Simulation summary

vdW-DF2 predicts that the (1 0 0) surface of orthorhombic Cd4HgSSe4 (space group No. 44) (8.6 Å film) has a calculated minimum direct energy gap of 0.975 eV.
LDA gives a neutral vacancy on the In sublattice (V_In) in tetragonal MnAgIn2Se4 (space group No. 121) (32-atom cell, from the pure elements) (remark: doubtful: it includes the strain energy of another functional's geometry) a formation energy E_f of 0.68 eV.